First-principles data

Within diffusion Monte Carlo on cohesion (with LDA's fixed nodes, against r2SCAN), Ca₁₄I₁₄Li₆P₆S [No. 147] is found to have a correction by diffusion Monte Carlo to the cohesive energy of -0.05 eV per atom.